Calculated properties

According to HSE06, the (100) surface of Ca6ZnAl in I4/mmm (7.9 Å film) (remark: doubtful: it includes the strain energy of another functional's geometry) has an E_surf of 0.57 J m-2.

At the LDA level, the (11-20) surface of Y2ScN3 in P-3m1 (6.7 Å film) (remark: doubtful: it includes the strain energy of another functional's geometry) shows an E_surf of 2.34 J m-2.

According to SevenNet-0 (machine-learned potential), a (110)-oriented surface of RhCoZnSn in F-43m, cubic (6.4 Å thick film) has an E_surf of 1.19 J m-2.

According to LDA, a (0001)-oriented surface of CrAl₃ in P6₃/mmc, hexagonal (4.5 Å thick film) (remark: doubtful) has an E_surf of 1.21 J m-2.

At the PBEsol level, a (100)-oriented surface of FeCo₃Pd₃ in Imm2, orthorhombic (4.0 Å thick film) shows an E_surf of 2.30 J m-2.

According to r2SCAN, a (110)-oriented surface of TaMn₂Si in Fm-3m, cubic (8.2 Å thick film) (remark: doubtful: it includes the strain energy of another functional's geometry) has an E_surf of 2.17 J m-2.

According to AM05, a (11-20)-oriented surface of LaNiSi₂ in R-3m, rhombohedral (7.8 Å thick film) (remark: doubtful: it includes the strain energy of another functional's geometry) has an E_surf of 1.42 J m-2.

At the MEAM (force field) level, a (001)-oriented surface of V₂Pt in Fmmm, orthorhombic (5.9 Å thick film) shows an E_surf of 2.41 J m-2.

At the PBEsol level, a (110)-oriented surface of Sc₄ZrPd₅ in P4/mmm, tetragonal (9.1 Å thick film) shows an E_surf of 1.32 J m-2.

According to HSE06, a (10-11)-oriented surface of Y₃Pd₃Ag₂ in P6₃/mcm, hexagonal (11.0 Å thick film) (remark: doubtful: it includes the strain energy of another functional's geometry) has an E_surf of 1.20 J m-2.

According to HSE12s, the (110) surface of Sr2AgBi in Fm-3m (5.6 Å film) (remark: doubtful: it includes the strain energy of another functional's geometry) has an E_surf of 0.51 J m-2.

At the BEEF-vdW level, a (101)-oriented surface of BaMg₃La₂ in P4/mmm, tetragonal (11.4 Å thick film) (remark: doubtful: it includes the strain energy of another functional's geometry) shows an E_surf of 0.80 J m-2.